First-principles data

Crystal & Symmetry & Theory & Result \\
\hline
AuBr6Mn & #12 & r2SCAN+U+rVV10 & formation enthalpy -0.49 eV/atom \\
pyrochlore Ca2Ir2O7 & - & r²SCAN & electric field gradient Vzz at Ca -8.95 ×10²¹ V/m²; asymmetry parameter of the electric field gradient at Ca 0.00; absolute value of eQV_zz/h at the calcium nucleus 8.83 MHz; highest nuclear quadrupole resonance frequency of calcium 1.89 MHz \\
Na2Ni3Cl8 & R-3m & r2SCAN+U & Néel temperature TN 12 K; mean-field ordering temperature 38 K; Curie–Weiss θ 36 K; magnon band width 19 meV \\
Np2Rb2S6U & #12 & r2SCAN+rVV10 & E_VBM − E_VBM(opposite spin) 0.24 eV; energy separation between the spin-up and spin-down conduction band minima 0.84 eV \\